Ba_Hf-N_O in monoclinic hafnium oxide (charge +3, at a 3-fold site of O, C1 symmetry, local vibrational mode: the 2nd highest of 2, mainly a stretch of O-N) was studied in RPBE at r²SCAN's lattice (remark: its lab check passed, but had no case like this), where its ω_harm equals 1113 cm^-1.